Crystal, Symmetry, Case, Functional, Remark, Density of states within about 0.2 eV of the Fermi energy [states/eV per atom]
Pt4Ba2GeSb3, "P-4m2, #115", "biaxially strained by +2.4% in the (110) plane, cell otherwise fixed", DFT-PBEsol, doubtful, 0.595
BaPd2Cd, Pmmn, -, DFT (LDA), -, 0.402